First-principles data

Within PBE, monoclinic BaSr3O2I4 (#8) is found to have a formation enthalpy of -2.24 eV/atom.
Within MACE-MPA-0+D3(BJ) (machine-learned potential), hexagonal Na3AgC2O6 (#187) is found to have a formation enthalpy of -1.65 eV/atom.
Within r2SCAN+SOC, trigonal ZrSiC2 (#156) (remark: doubtful: it includes the strain energy of another functional's geometry) is found to have a formation enthalpy of -0.17 eV/atom.
Within AM05, monoclinic InGa2Al2Sb4As (#8) (remark: doubtful: it includes the strain energy of another functional's geometry) is found to have a formation enthalpy of -0.12 eV/atom.
Within PBE, a two-dimensional (2D) nanosheet of Pt4Se5STe2 (remark: doubtful: it includes the strain energy of another functional's geometry) is found to have a formation enthalpy of -0.31 eV/atom.
cubic Mn3Co (#221) was studied in SCAN (remark: doubtful: it includes the strain energy of another functional's geometry), where its formation enthalpy equals 0.36 eV/atom.
tetragonal Ga4PBi2Sb (#121) was studied in PBEsol, where its formation enthalpy equals -0.06 eV/atom.
Within PBE+D3(BJ), a two-dimensional (2D) nanosheet of beta-lead(II) oxide (thickness 1 layer) is found to have a formation enthalpy of -1.05 eV/atom.
Within PBEsol, trigonal K3NaTeSeO6 (#143) is found to have a formation enthalpy of -1.53 eV/atom.
Within r²SCAN, monoclinic CsAg3S2 (#12) (remark: doubtful: it includes the strain energy of another functional's geometry) is found to have a formation enthalpy of -0.52 eV/atom.
rhombohedral PbCdTe2 (#166) was studied in PET-OMat-S (machine-learned potential), where its formation enthalpy equals -0.35 eV/atom.
Within LDA, Li3Cl2I (I4/mmm) is found to have a formation enthalpy of -1.79 eV/atom.